Calculated properties

aqueous Ti(OH)₃-OTi(OH)₃ + H₂PO₄⁻ reaction (Ti–O cleavage, TiO₂ cluster model), 1 M etchant, 3 more waters treated explicitly, bond from the metal to the incoming group forms first by LC-ωPBE-D3(BJ)/SMD//B3LYP-D4 (remark: this method missed its lab check; includes the metal's uptake of water; the metal may hold too few waters; forms with a further bridge, which can be much lower, were left out) => G_rel of the intermediate after coordination of a new non-water ligand to the metal and before bond cleavage (25 °C, reference: separated reactants) -38.1 kJ mol⁻¹, ΔG‡(TS2) with respect to the separated reactants for Ti–O bond scission at 25 °C 6.3 kJ mol⁻¹, ΔG of the product complex vs. separated reactants (25 °C) -1.4 kJ mol⁻¹
wet chemical oxidation of the Ge-Se bond in GeSe (cluster model GeH₂(OH)-SeGeH₃) by aqueous Br₂, 3 extra explicit H2O, [etchant] = 1 M, multistep oxidation pathway by LC-ωPBE-D3(BJ)/SMD//B3LYP-D4 (remark: this method missed its lab check) => relative Gibbs energy of the intermediate (bond unbroken, 25 °C, separated reactants = 0) 8.1 kJ mol⁻¹, ΔG of the product complex vs. separated reactants (25 °C) -73.2 kJ mol⁻¹
HF attack on the Hf-O bond of the cluster Hf(OH)₃-OY(OH)₂(H₂O) representing doped or mixed HfO₂, aqueous phase, 1 M etchant, 3 more waters treated explicitly, bond from the metal to the incoming group forms first by ωB97M-V/SMD//B3LYP-D4 (remark: this method missed its lab check; a structure keeps a stray imaginary mode; includes the metal's uptake of water; the metal may hold too few waters; forms with a further bridge, which can be much lower, were left out) => G_rel of the intermediate after coordination of a new non-water ligand to the metal and before bond cleavage (25 °C, reference: separated reactants) -162.1 kJ mol⁻¹
F⁻ attack on a Si(OSiH₃)₂F-OSiH₃ cluster representing SiO₂ with Si–O bond rupture in aqueous medium, explicit solvation by 3 further H2O, 1 mol dm⁻³ etchant, by an associative mechanism by LC-ωPBE-D3(BJ)/SMD//B3LYP-D4 (remark: this method missed its lab check) => relative Gibbs energy of the intermediate adduct (25 °C, separated reactants taken as zero) 13.0 kJ mol⁻¹